First-principles data

transition-state theory on optB88-vdW//r²SCAN+rVV10 predicts that the reaction O-H* + Hf(MeCp)2Me(OMe) → O-Hf(MeCp)2Me* + MeOH (Hf(MeCp)2Me(OMe) = methoxo(methyl)bis(methylcyclopentadienyl)hafnium) on amorphous Ta2O5 with 4.7 OH/nm² (1.27 nm² cell, gas at 10 Pa) (remark: r2SCAN+rVV10 missed its lab check on sticking probabilities; one patch of a glass that a learned potential made; the adsorbed molecule has a nearly broken bond; the slab has a lower form; with estimated vibrations) has a log10 of net reaction events per site per second at 150 °C, disregarding competing reactions of 4.0, a log10 of net reaction events per site per second at 250 °C, disregarding competing reactions of 4.1, a log10 of net reaction events per site per second at 350 °C, disregarding competing reactions of 4.0 and a log10 of net reaction events per site per second at 450 °C, disregarding competing reactions of 3.7.
transition-state theory on optB88-vdW//r²SCAN+rVV10 gives the reaction O-H* + CoCp2 → O-Co(C5H5)* + CpH (CoCp2 = bis(cyclopentadienyl)cobalt) at a full inhibitor layer of bis(dimethylamino)dimethylsilane (bound by SiMe2(NMe2)2 + H* → SiC4H12N* + C2H7N; 2.1 per nm²) on amorphous SiO2 with 4.1 OH/nm² (1.45 nm² cell, gas at 10 Pa) (remark: not checked against measurements; one patch of a glass that a learned potential made; the slab has a lower form; with estimated vibrations) a log10 of net reaction events per site per second at 150 °C, disregarding competing reactions of -20.0, a log10 of net reaction events per site per second at 250 °C, disregarding competing reactions of -16.4 and a log10 of net reaction events per site per second at 350 °C, disregarding competing reactions of -13.9.
transition-state theory on r²SCAN+rVV10 predicts that the reaction Ru(cymene)(chd) → C16H21Ru* + H* (by C-H scission; Ru(cymene)(chd) = (1,3-cyclohexadiene)(p-cymene)ruthenium) at a full inhibitor layer of acetic acid (bound by AcOH → C2H3O2* + ½ H2; 7.6 per nm²) on Ru(0001) (clean surface) (1.57 nm² cell, gas at 10 Pa) (remark: not checked against measurements; from a constrained structure, not a true saddle; the final products' energy is unknown; the inhibitors move aside, over an unknown barrier; with estimated vibrations) has a log10 of net reaction events per site per second at 150 °C, disregarding competing reactions of -47.1, a log10 of net reaction events per site per second at 250 °C, disregarding competing reactions of -38.6 and a log10 of net reaction events per site per second at 350 °C, disregarding competing reactions of -32.9.
transition-state theory on rev-vdW-DF2//r²SCAN+rVV10 predicts that the reaction [C2H3O2]* + Ru(tmm)(CO)3 → [C2H3O2]Ru(tmm)(CO)2* + CO (Ru(tmm)(CO)3 = tricarbonyl(trimethylenemethane)ruthenium) at a full inhibitor layer of acetic acid (bound by AcOH + NH2* → C2H3O2* + NH3; 4.3 per nm²), less one molecule per cell, on amorphous Si3N4 with 4.3 NH2 and 4.3 NH per nm² (1.16 nm² cell, gas at 10 Pa) (remark: not checked against measurements; an unconfirmed saddle; its edge-sharing tetrahedra may be unusually reactive; one patch of a glass that a learned potential made; the slab has a lower form; with estimated vibrations) has a log10 of net reaction events per site per second at 150 °C, disregarding competing reactions of -14.6, a log10 of net reaction events per site per second at 250 °C, disregarding competing reactions of -11.9 and a log10 of net reaction events per site per second at 350 °C, disregarding competing reactions of -10.0.
transition-state theory on optB88-vdW//r²SCAN+rVV10 gives the reaction O-H* + MoO2Cl2 → O-MoO2Cl* + HCl at a full inhibitor layer of benzotriazole (bound by benzotriazole + OH* → C6H4N3* + H2O; 3.6 per nm²), less one molecule per cell, on amorphous Al2O3 with 7.2 OH/nm² (1.11 nm² cell, gas at 10 Pa) (remark: not checked against measurements; one patch of a glass that a learned potential made; the slab has a lower form; with estimated vibrations) a log10 of net reaction events per site per second at 250 °C, disregarding competing reactions of 2.4, a log10 of net reaction events per site per second at 400 °C, disregarding competing reactions of 1.6 and a log10 of net reaction events per site per second at 550 °C, disregarding competing reactions of 1.1.
transition-state theory on rev-vdW-DF2//r²SCAN+rVV10 gives the reaction Hf(MeCp)2Me(OMe) → C14H19HfO* + H* (by C-H scission; Hf(MeCp)2Me(OMe) = methoxo(methyl)bis(methylcyclopentadienyl)hafnium) at a full inhibitor layer of butylphosphonic acid (bound by BuPO3H2 → PC4H10O3* + ½ H2; 5.4 per nm²) on bare W(110) (1.48 nm² cell, gas at 10 Pa) (remark: not checked against measurements; from a constrained structure, not a true saddle; the final products' energy is unknown; the inhibitors move aside, over an unknown barrier; with estimated vibrations) a log10 of net reaction events per site per second at 150 °C, disregarding competing reactions of -96.2, a log10 of net reaction events per site per second at 250 °C, disregarding competing reactions of -78.6 and a log10 of net reaction events per site per second at 350 °C, disregarding competing reactions of -66.7.
transition-state theory on r²SCAN+rVV10 gives the reaction [C4H9S]* + Ru(tmm)(CO)3 → [C4H9S]Ru(tmm)(CO)2* + CO (Ru(tmm)(CO)3 = tricarbonyl(trimethylenemethane)ruthenium) at a full inhibitor layer of butanethiol (bound by BuSH + OH* → C4H9S* + H2O; 3.0 per nm²), less one molecule per cell, on m-ZrO2(-111) hydroxylated with 4.5 bridging OH nm⁻² (1.33 nm² cell, gas at 10 Pa) (remark: not checked against measurements; an unconfirmed saddle; with estimated vibrations) a log10 of net reaction events per site per second at 150 °C, disregarding competing reactions of -9.2, a log10 of net reaction events per site per second at 250 °C, disregarding competing reactions of -7.6 and a log10 of net reaction events per site per second at 350 °C, disregarding competing reactions of -6.6.
transition-state theory on r²SCAN+rVV10 gives the reaction N-H* + PCl3 → N-PCl2* + HCl on a-Si2N2O with mixed termination (1.7 NH2 + 3.4 OH + 3.4 NH per nm²) (1.18 nm² cell, gas at 10 Pa) (remark: this method missed its lab check on sticking probabilities; its edge-sharing tetrahedra may be unusually reactive; one patch of a glass that a learned potential made; the adsorbed by-product has given its proton to another atom; the saddle covers only part of the step; the slab has a lower form) a log10 of net reaction events per site per second at 150 °C, disregarding competing reactions of -6.7, a log10 of net reaction events per site per second at 250 °C, disregarding competing reactions of -5.6, a log10 of net reaction events per site per second at 350 °C, disregarding competing reactions of -4.9 and a log10 of net reaction events per site per second at 450 °C, disregarding competing reactions of -4.3.
transition-state theory on r²SCAN+rVV10 predicts that the reaction HfCp(NMe2)3 → C11H22HfN3* + H* (by C-H scission; HfCp(NMe2)3 = (cyclopentadienyl)tris(dimethylamido)hafnium) at a full inhibitor layer of butanethiol (bound by BuSH → C4H9S* + ½ H2; 6.1 per nm²), less one molecule per cell, on Cu(111) (clean surface) (1.48 nm² cell, gas at 10 Pa) (remark: not checked against measurements; a product has no bond to the surface, and might desorb; a surface atom is drawn up, over an unknown barrier; an unconfirmed saddle; assumes that the H is carried off; with estimated vibrations) has a log10 of net reaction events per site per second at 150 °C, disregarding competing reactions of -26.7, a log10 of net reaction events per site per second at 250 °C, disregarding competing reactions of -22.1 and a log10 of net reaction events per site per second at 350 °C, disregarding competing reactions of -19.0.
transition-state theory on r²SCAN+rVV10 predicts that the reaction [C5H7O2]* + Mo(cht)(CO)3 → [C5H7O2]Mo(cht)(CO)2* + CO (Mo(cht)(CO)3 = tricarbonyl(cycloheptatriene)molybdenum) at a full inhibitor layer of acetylacetone (enol) (bound by Hacac → C5H7O2* + ½ H2; 3.3 per nm²) on bare Mo(110) (1.54 nm² cell, gas at 10 Pa) (remark: not checked against measurements; an unconfirmed saddle; with estimated vibrations) has a log10 of net reaction events per site per second at 150 °C, disregarding competing reactions of -22.6, a log10 of net reaction events per site per second at 250 °C, disregarding competing reactions of -19.1 and a log10 of net reaction events per site per second at 350 °C, disregarding competing reactions of -16.7.
transition-state theory on rev-vdW-DF2//r²SCAN+rVV10 predicts that the reaction O-H* + HfCp2Cl2 → O-Hf(C5H5)Cl2* + CpH (HfCp2Cl2 = dichlorobis(cyclopentadienyl)hafnium) at a full inhibitor layer of acetylacetone (enol) (bound by Hacac + OH* → C5H7O2* + H2O; 3.3 per nm²) on amorphous HfO2 with 6.7 OH/nm² (1.19 nm² cell, gas at 10 Pa) (remark: not checked against measurements; from a constrained structure, not a true saddle; one patch of a glass that a learned potential made; the final products' energy is unknown; with estimated vibrations) has a log10 of net reaction events per site per second at 150 °C, disregarding competing reactions of -44.1, a log10 of net reaction events per site per second at 250 °C, disregarding competing reactions of -36.1 and a log10 of net reaction events per site per second at 350 °C, disregarding competing reactions of -30.7.
transition-state theory on rev-vdW-DF2//r²SCAN+rVV10 predicts that the reaction O-H* + Hf(OtBu)4 → O-Hf(OtBu)3* + tBuOH (Hf(OtBu)4 = tetrakis(tert-butoxo)hafnium) on OH-covered Cu2O(100) (5.6 bridging OH per nm²), a model for native Cu oxide (1.43 nm² cell, gas at 10 Pa) (remark: this method missed its lab check on sticking probabilities; crowded by its periodic images; includes a rearrangement of the surface) has a log10 of net reaction events per site per second at 150 °C, disregarding competing reactions of 1.3, a log10 of net reaction events per site per second at 250 °C, disregarding competing reactions of -0.1, a log10 of net reaction events per site per second at 350 °C, disregarding competing reactions of -1.1 and a log10 of net reaction events per site per second at 450 °C, disregarding competing reactions of -1.7.
transition-state theory on optB88-vdW//r²SCAN+rVV10 gives the reaction [C4H10O3P]* + Ru(PhEt)(Et-chd) → [C4H10O3P]Ru(PhEt)* + Et-chd (Ru(PhEt)(Et-chd) = (1-ethyl-1,4-cyclohexadiene)(ethylbenzene)ruthenium) at a full inhibitor layer of butylphosphonic acid (bound by BuPO3H2 → PC4H10O3* + ½ H2; 5.6 per nm²), less one molecule per cell, on clean TiN (100) facet (1.78 nm² cell, gas at 10 Pa) (remark: not checked against measurements; from a constrained structure, not a true saddle; its electronic state is in doubt; the final products' energy is unknown; with estimated vibrations) a log10 of net reaction events per site per second at 150 °C, disregarding competing reactions of -60.5, a log10 of net reaction events per site per second at 250 °C, disregarding competing reactions of -49.2 and a log10 of net reaction events per site per second at 350 °C, disregarding competing reactions of -41.5.